DFT results

Sr₆Ag₅ in Immm, No. 71 by DFT (r2SCAN) => single-crystal elastic constant C11 41.9 GPa, single-crystal elastic constant C12 16.8 GPa, single-crystal elastic constant C13 21.8 GPa, single-crystal elastic constant C22 45.0 GPa, single-crystal elastic constant C23 16.2 GPa, single-crystal elastic constant C33 41.5 GPa
LiMnOTe in Pmma by hybrid DFT (HSE06) => calculated E_gap 0.00 eV
KYb2F7 in Cmmm by DFT (r2SCAN) => ⟨q_Bader⟩(K) 0.93 e, ⟨q_Bader⟩(Yb) 2.35 e, ⟨q_Bader⟩(F) -0.80 e
AgCr₅S₈ in P2₁/m, No. 11 by DFT (r2SCAN) => single-crystal elastic constant C44 10.2 GPa, single-crystal elastic constant C55 9.1 GPa, single-crystal elastic constant C66 50.7 GPa, single-crystal elastic constant C15 4.1 GPa, single-crystal elastic constant C25 1.6 GPa, single-crystal elastic constant C35 8.3 GPa
Lu₅Ir₃ in P6₃/mcm, No. 193 by DFT (r2SCAN) => first-neighbor distance r(Lu–Ir) 2.79 Å
BaPt₂BiSb in P2₁/m, No. 11 by r²SCAN+rVV10 => ⟨q_Bader⟩(Ba) 1.31 e, ⟨q_Bader⟩(Pt) -0.98 e, ⟨q_Bader⟩(Bi) 0.28 e, ⟨q_Bader⟩(Sb) 0.36 e
Na₃Mg₂SbO₆ in C2/m, No. 12 by DFT (r2SCAN) => ⟨q_Bader⟩(Na) 0.86 e, ⟨q_Bader⟩(Mg) 1.75 e, ⟨q_Bader⟩(Sb) 2.96 e, ⟨q_Bader⟩(O) -1.51 e
alpha-Mg₄B₂S₆O₂₅ by DFT (r2SCAN) => compression modulus 62 GPa